First-principles data

Calculations on FeCoSi4 [R-3m] with r2SCAN, from the optical spectrum yield a Drude plasma frequency of 4.83 eV.